Simulation summary

compound; symmetry; system; method; remark; result
NbTiSi2; Immm; -; DFT-PBEsol; doubtful: it includes the strain energy of another functional's geometry; ΔEf -0.5 eV per atom
VScSiGe; Pm; superlattice with a 1 + 1 repeat; DFT-PBE; -; volume per atom 16 A^3/atom
TaS2; -; sheet; PET-OMAD-S (machine-learned potential); doubtful: it includes the strain energy of another functional's geometry; ΔEf -1.1 eV per atom
CoNiSi2Ge2; R3m; 2 + 2 superlattice; DFT (LDA); doubtful: the average over energy may be far from the value at the Fermi level itself, and can even change the other way; electronic DOS in a window of about ±0.4 eV centered on the Fermi energy 0.254 states/eV per atom